Simulation summary

Formula & System & Functional & Remark & Result \\
\hline
near-interface H interstitial at coherently strained In0.5Ga0.5P on GaAs(001) & 5.3 Å into In0.5Ga0.5P from interface 1, bonded to 1 P in charge state +1 and to 1 Ga in charge state -1 & r2SCAN meta-GGA & one site in one model; a metastable level in HSE06; its depth differs with its charge; the same calculation in HSE06 missed its lab check & Fermi level position above the GaAs VBM where the stable charge state changes between 0 and -1 0.32 eV \\
As vacancy close to the interface between Al2O3 and the As-terminated GaAs(001) surface & 9.4 Å into the GaAs from interface 1, the upper As-terminated (001) face of GaAs against Al2O3, at a site bonded to 4 Ga & HISS & one site in one model; a metastable level in HSE06; the defect moves or rebonds away from this site; not converged with the cell's size; the same calculation in HSE06 missed its lab check & Fermi level position above the GaAs VBM where the stable charge state changes between -1 and -2 1.49 eV; Fermi level position above the GaAs VBM where the stable charge state changes between -2 and -3 0.76 eV \\
H interstitial near where HfO2 meets the (110) face of GaAs & 1.7 Å into the amorphous HfO2 from interface 2, the lower (110) face of GaAs against HfO2, bonded to 1 O at charge +1, bonded to 1 Ga + 1 Hf at charge -1 & TASK & one site in one model; one charge is only metastable; the H stays a proton, with its electrons on the stack's own atoms; the same calculation in HSE06 missed its lab check & Fermi level position above the GaAs VBM where the stable charge state changes between +1 and 0 1.65 eV \\